Calculated properties

Formula; Space group; Case; Theory; Remark; Result
PdCu4Sb; F-43m; neutral Cu vacancy, 24-atom cell; HSE06; -; DOS within ~0.4 eV of E_F 0.343 states/eV per atom
Ta₃Nb₄; I4/mmm; Zr on the Ta site (Zr_Ta) (site 1 of 2), sublattice concentration 1/15; BEEF-vdW; -; ΔE_sub 0.36 eV
SrMg₂F₆ (112̄0); P3̄1m; 7.9 Å thick film; PBEsol; -; computed minimum direct band gap 6.101 eV
B₇N₄P₃; Imm2; C on the N site (C_N) (site 3 of 4), C doping level: 12.5%; TASK; -; computed ε(lowest unoccupied) − ε(highest occupied) 0.000 eV
LaZrNi₈B₂; P6/mmm; Zn on the Ni site (Zn_Ni) (12-fold site), sublattice concentration 1/24; v2-sregTM; -; DOS within ~0.4 eV of E_F 0.631 states/eV per atom
Ca₂Al₃ (100); Fdd2; 12.7 Å thick film; TASK; -; DOS within ~0.2 eV of E_F 0.493 states/eV per atom
TiTaV₂Ge₂; P4mm; Pb on the Ta site (Pb_Ta), sublattice concentration 1/4; MS-B86bl; -; DOS within ~0.4 eV of E_F 0.607 states/eV per atom
PdNi₄ (001); C2/m; 15.9 Å thick film; PBEsol; -; surface energy per unit area 2.77 J/m^2
KRhSe₂ (112̄0); R3̄m; 9.6 Å thick film; TASK; -; computed minimum direct band gap 0.599 eV
ordered MgSnP₁.₅As₀.₅; C2; Au on the Mg site (Au_Mg), sublattice concentration 1/12; SevenNet-0 (machine-learned potential); -; ΔE_sub 1.12 eV
Ti₄C₃Bi (112̄0); R3̄m; 6.3 Å thick film; r2SCAN+SOC; -; surface energy per unit area 2.26 J/m^2
CuSnBiSe₃; P2₁/m; -; PBEsol; doubtful; m_e* 0.23 m₀